Calculated properties

[r²SCAN] cubic aluminum (Al) [Fm-3m], isolated [100] wire in vacuum, 2.35 nm in diameter,, 109 atoms per period (remark: this method missed its lab check on elements' work functions): work function = 4.28 eV
[r²SCAN+rVV10] bare Mo(110), reaction MeSH → CH3S* + H* (by C-H scission; MeSH = methanethiol), 1.12 nm² cell (remark: this method missed its lab check on barriers): activation barrier (from the adsorbed state) = 0.73 eV, transition-state energy (relative to the separated reactants) = -1.07 eV
[rev-vdW-DF2] PF3 overlayer on NiAl(110) with both Al and Ni exposed, supercell area of 0.94 nm²: work function (1.1 per nm²) = 5.04 eV, mean Bader charge per adsorbate (1.1 per nm²) = -0.13 e, work function (2.1 per nm²) = 5.13 eV, mean Bader charge per adsorbate (2.1 per nm²) = -0.11 e, work function (3.2 per nm²) = 5.20 eV, mean Bader charge per adsorbate (3.2 per nm²) = -0.10 e
[r²SCAN+rVV10] adsorbate-free rutile-type TiO2(110), etch step F2(g) → F (on 1 O) + F (on 1 Ti) (F2 breaking its F-F bond), 1.15 nm² supercell (remark: sensitive to the slab's thickness): Bader charge of the reacting Ti atom at the transition state = 2.34 e, Bader charge of the reacting O atom at the transition state = -1.01 e
[rev-vdW-DF2] cluster of 3 W atoms on the bare monoclinic HfO2(-111) surface, adsorbed without reacting with the surface (remark: the same calculation in r2SCAN+rVV10 missed its lab check; rests on an intact structure that is metastable against reacting with the surface; the flat form isn't level): energy of the heaped or upright form less the flat-lying form = 0.23 eV
[r²SCAN+rVV10] α-cristobalite SiO2(101) with 4.9 Q³ silanols/nm², surface O atom (bonded to Si, and to Hf of the adsorbate; 0.4 Å below the adsorbate-free surface's top heavy atom) beside the adsorbed product of the step O-Hf(C5H5)(NMe2)(OH)* + H2O → O-Hf(C5H5)(OH)2* + HNMe2 (earlier: HfCp(NMe2)3 binds at O-H and loses NMe2 as HNMe2, then H2O replaces the grafted group's NMe2 with OH, releasing HNMe2), surface coverage 0.61 nm⁻² (remark: the product may have lower forms): bond length O-Si = 1.60 Å, bond length O-Hf (to the adsorbate) = 1.94 Å
[rev-vdW-DF2] the reaction (EtCp)* + O* → cyclo[C(CHCH3)CHCHCHCH]* + OH* on Ir(211) (remark: this method missed its lab check): activation barrier from the separately adsorbed reactants = 1.64 eV
[RPBE on r²SCAN+rVV10 geometries] single Sn atom on freestanding 1T-SnS2 monolayer with one S vacancy in the top S layer (remark: the same calculation in r2SCAN+rVV10 missed its lab check; a site away from the opening is lower): binding energy (at its deepest site, against the free atom, positive if bound) = 2.79 eV, energy relative to an adatom on the pristine sheet (at its deepest site) = -0.85 eV